Task: estimate the DFT-r2SCAN result for the (110) facet of Bi$_2$Ge$_2$O$_7$ [C2/m, #12] (top layer O, then O and Bi).
Answer: filled surface states above valence top 0.10 eV and tensile surface stress averaged over directions 2.0 N/m

Q: What does DFT-r2SCAN give for the (21-34) surface of In6TeO12 [R-3] (ending in O over In6TeO10)?
A: The filled surface states above valence top is 1.17 eV, the empty surface states below conduction bottom is 0.14 eV and the tensile surface stress averaged over directions is 0.9 N/m.

Q: What does DFT-r2SCAN give for the (01$\bar{1}$2) facet of ScIn(BO$_3$)$_2$ [R$\bar{3}$, #148] (top layer a half layer of B$_2$O$_2$, then 2 O)?
A: The filled surface states above valence top is 0.24 eV, the empty surface states below conduction bottom is 0.84 eV and the tensile surface stress averaged over directions is 1.1 N/m.

Task: estimate the DFT-r2SCAN result for the (31$\bar{4}$2) facet of Sr$_6$ScGa(BO$_3$)$_6$ [R$\bar{3}$, #148] (top layer SrO (out of Sr$_2$B$_3$O$_4$), then a half layer of O, a half layer of O, SrB$_3$O$_3$ (out of Sr$_2$B$_3$O$_4$) and SrO).
Answer: filled surface states above valence top 1.15 eV, empty surface states below conduction bottom 0.67 eV and tensile surface stress averaged over directions 0.2 N/m